crystal  symmetry  theory  transverse elastic wave velocity in the polycrystal [km/s]  Debye temperature derived from elastic moduli [K]
Sc2C3N6  C2/m  r2SCAN  4.493  672.0